Computed values

Calculations on Ge2SiN4 in Pm, no. 6 (strained +2.4% in shear between [001] and [010]) with MACE-MPA-0 (machine-learned potential) yield an elastic strain energy of 1.454 meV atom⁻¹ and a shearing stress (τ) of 1.633 GPa. Calculations on ZrSi2O6 in C222 (-1% uniaxial strain along [010]) with PET-OMat-S (machine-learned potential) yield an elastic strain energy of 0.387 meV atom⁻¹ and a uniaxial stress (+ tensile, − compressive) of -0.694 GPa. With MACE-MPA-0 (machine-learned potential), we obtain for MgZnO2 in P3m1, no. 156 (under uniaxial strain of +1.5% in the [11-20] direction) an elastic strain energy of 1.022 meV atom⁻¹ and a uniaxial stress (+ tensile, − compressive) of 1.758 GPa. With PET-OMat-S (machine-learned potential), we obtain for Ru2Co2Zn2SiGe in P-4m2, no. 115 (strained +6.75% in shear between [100] and [001]) an elastic strain energy of 14.29 meV atom⁻¹ and a shearing stress (τ) of 5.527 GPa. Calculations on Cu3CoNi2P3 in Amm2, no. 38 (-1.5% (010) biaxial strain) with PBE+rVV10L (remark: doubtful: it includes the strain energy of another functional's geometry) yield an elastic strain energy of 2.105 meV atom⁻¹. With rigid-ion Morse (force field), we obtain for Ba2SrTi3O9 in Pmm2, no. 25 (under uniaxial strain of +0.5% in the [100] direction) (remark: doubtful) an elastic strain energy of 0.137 meV atom⁻¹ and a uniaxial stress (+ tensile, − compressive) of 0.683 GPa. With DFT-PBE, we obtain for ZnIn2Se4 in I-4 (-1% biaxial strain in the (001) plane) an elastic strain energy of 0.819 meV atom⁻¹ and an average in-plane stress (tensile positive) of -0.470 GPa. With DFT-PBE, we obtain for a 2D slab of Mo2SSe3 (+3% uniaxial strain along the shortest lattice vector, other dimensions fixed) an elastic strain energy of 9.248 meV atom⁻¹ and a uniaxial stress (tension positive) of 3.022 N/m. With PET-OMat-S (machine-learned potential), we obtain for MgBiVO5 in P21/c, no. 14 (+2.4% (001) biaxial strain) an elastic strain energy of 6.371 meV atom⁻¹ and an average in-plane stress (tensile positive) of 2.795 GPa. With PET-OMat-S (machine-learned potential), we obtain for hexagonal NiSe in P63/mmc, no. 194 ((0001) in-plane biaxial strain of +2%, no out-of-plane cell relaxation) an elastic strain energy of 9.162 meV atom⁻¹ and an average in-plane stress (tensile positive) of 4.462 GPa. Calculations on Ca5Ga2As6 in Pbam, no. 55 (-2.4% (100) biaxial strain) with DFT-PBEsol yield an elastic strain energy of 11.68 meV atom⁻¹ and an average in-plane stress (tensile positive) of -3.367 GPa. Calculations on Td-TaIrTe4 (+2% (001) biaxial strain) with r2SCAN+D3(BJ) yield an elastic strain energy of 5.620 meV atom⁻¹ and an average in-plane stress (tensile positive) of 1.809 GPa. With DFT-PBEsol, we obtain for ZnGa6SiN8 in P-42m, no. 111 (strained +3.6% in shear between [110] and [001]) an elastic strain energy of 6.716 meV atom⁻¹ and a shearing stress (τ) of 5.372 GPa. With CHGNet 0.3.0 (machine-learned potential), we obtain for ZrTaC2 in R-3m, no. 166 (strained +4.5% in shear between [1-100] and [0001]) an elastic strain energy of 6.202 meV atom⁻¹ and a shearing stress (τ) of 3.975 GPa. With CHGNet 0.3.0 (machine-learned potential), we obtain for Li2RhPtGa4 in R-3m, no. 166 ((0001) in-plane biaxial strain of +2%, no out-of-plane cell relaxation) an elastic strain energy of 7.000 meV atom⁻¹ and an average in-plane stress (tensile positive) of 3.453 GPa. Calculations on BaMnGe in P4/nmm, no. 129 (-0.8% (001) biaxial strain) with CHGNet 0.3.0 (machine-learned potential) yield an elastic strain energy of 0.479 meV atom⁻¹ and an average in-plane stress (tensile positive) of -0.322 GPa. With SevenNet-0 (machine-learned potential), we obtain for Li8VO6 in R-3, no. 148 (-1% (0001) biaxial strain) an elastic strain energy of 1.016 meV atom⁻¹ and an average in-plane stress (tensile positive) of -1.948 GPa. Calculations on Hf2TiNbN4 in Pmmm, no. 47 (-2% (100) biaxial strain) with PET-OMat-S (machine-learned potential) yield an elastic strain energy of 13.38 meV atom⁻¹ and an average in-plane stress (tensile positive) of -9.977 GPa. Calculations on orthorhombic tridymite (SiO2) in C2221, no. 20 (under uniaxial strain of +1.6% in the [100] direction) with SevenNet-l3i5+D3(BJ) (machine-learned potential) yield an elastic strain energy of 0.656 meV atom⁻¹ and a uniaxial stress (+ tensile, − compressive) of 0.877 GPa. With PET-OMat-S (machine-learned potential), we obtain for Cd2SSe in R-3m, no. 166 ((0001) in-plane biaxial strain of +1.6%, no out-of-plane cell relaxation) an elastic strain energy of 4.923 meV atom⁻¹ and an average in-plane stress (tensile positive) of 2.146 GPa. Calculations on GeSi2N4 in P21/m (+1% biaxial strain in the (001) plane) with DFT-PBE yield an elastic strain energy of 2.752 meV atom⁻¹ and an average in-plane stress (tensile positive) of 3.925 GPa. With DFT-PBEsol, we obtain for GeSiN2O in Cc, no. 9 (under uniaxial strain of +2% in the [010] direction) an elastic strain energy of 2.489 meV atom⁻¹ and a uniaxial stress (+ tensile, − compressive) of 3.389 GPa. Calculations on SnGeS2Se2 in Pm (+0.8% uniaxial strain along [001]) with DFT (LDA) yield an elastic strain energy of 0.509 meV atom⁻¹ and a uniaxial stress (+ tensile, − compressive) of 0.941 GPa. Calculations on Y2PCl3 in P4/mmm, no. 123 (under uniaxial strain of +2% in the [110] direction) with PET-MAD-S 1.6 (machine-learned potential) yield an elastic strain energy of 2.988 meV atom⁻¹ and a uniaxial stress (+ tensile, − compressive) of 1.755 GPa. Calculations on Mn3GaN in P4/mmm, no. 123 (+3% (001) biaxial strain) with MACE-MPA-0 (machine-learned potential) (remark: not the ground state) yield an elastic strain energy of 14.57 meV atom⁻¹ and an average in-plane stress (tensile positive) of 6.724 GPa. Calculations on tetragonal LaVO4 in I41/amd (+1% biaxial strain in the (100) plane) with DFT (LDA) yield an elastic strain energy of 2.814 meV atom⁻¹ and an average in-plane stress (tensile positive) of 3.020 GPa. With PET-OMat-S (machine-learned potential), we obtain for GeSi3O8 in Cmmm (-2.25% uniaxial strain along [010]) an elastic strain energy of 6.762 meV atom⁻¹ and a uniaxial stress (+ tensile, − compressive) of -11.69 GPa. With DFT-PBEsol, we obtain for a 2D slab of As2Te3 (uniaxial strain εxx = -0.75%, x ∥ shortest lattice vector) an elastic strain energy of 0.560 meV atom⁻¹ and a uniaxial stress (tension positive) of -0.500 N/m. Calculations on HfTi3Si4 in Pm (+2% biaxial strain in the (001) plane) with SevenNet-0 (machine-learned potential) yield an elastic strain energy of 7.892 meV atom⁻¹ and an average in-plane stress (tensile positive) of 4.034 GPa. Calculations on Ag2Cu3Se4 in P-43m, no. 215 (+1.6% (001) biaxial strain) with SevenNet-l3i5 (machine-learned potential) yield an elastic strain energy of 0.769 meV atom⁻¹ and an average in-plane stress (tensile positive) of 0.373 GPa. With DFT-PBEsol, we obtain for a 2D slab of BiSbSeTe2 (in-plane strain: +4%, biaxial) an elastic strain energy of 22.24 meV atom⁻¹ and an avg. in-plane σ2D (tension > 0) of 2.792 N/m. With SevenNet-0 (machine-learned potential), we obtain for CdZnO2 in P3m1 (-0.5% biaxial strain in the (0001) plane) an elastic strain energy of 0.324 meV atom⁻¹ and an average in-plane stress (tensile positive) of -0.713 GPa.